DFT results

AlB2-type B2Zr, neutral B vacancy by r2SCAN with the RPA's correction → RPA-corrected E_f(VX) for the most electronegative element X 3.50 eV
BaO3Zn2 [Immm], neutral O vacancy by r2SCAN with the RPA's correction → RPA-corrected E_f(VX) for the most electronegative element X 4.87 eV
ordered Ta0.25Nb0.75C [Cmmm], neutral C vacancy by r2SCAN with the RPA's correction → RPA-corrected E_f(VX) for the most electronegative element X 0.32 eV
Hf4N5 [I4/m], neutral N vacancy by r2SCAN with the RPA's correction → RPA-corrected E_f(VX) for the most electronegative element X 3.63 eV
C6NbZr5 [C2/m], neutral C vacancy by r2SCAN with the RPA's correction → RPA-corrected E_f(VX) for the most electronegative element X 1.17 eV